DFT results

DFT (PBEsol) run on Zr2NbSi2 (P4/mbm), under uniaxial strain of -3.6% in the [110] direction finished: cell volume per atom = 17.0 A^3/atom
MACE-MPA-0 (machine-learned potential) run on K2BaSiSe4 (I-42m) finished: lowest optical-branch frequency at the BZ center (negative for an imaginary mode) = -30.07 cm^-1
DFT (PBEsol) run on MgMnSe2 (P-4m2), at a pressure of 1.5 GPa finished: cell volume per atom = 24.6 A^3/atom
DFT (LDA) run on Ca3GeO5 (P-43m) finished: directional harmonic mean hole mass ⟨1/m_h*⟩⁻¹ = 1.971 m_0